DFT results

Q: What does r²SCAN give for tetragonal tantalum trialuminide (I4/mmm) (D022 structure, under a constant hydrostatic pressure of 8 GPa, in tension along [001], other stresses relaxed, stress and strain counted from the hydrostatic state) (remark: past the first instability in r2SCAN)?
A: The shortest Ta–Al bond length at peak stress among bonds present in the unstrained crystal is 2.6 Å, the largest separation of initially neighbouring tantalum and aluminum atoms at the highest stress reached is 3.23 Å, the smallest aluminum–aluminum separation at maximum stress between atoms that were neighbours at zero strain is 2.6 Å and the maximum Al-Al distance at maximum stress among pairs that are neighbors at zero strain is 3.23 Å.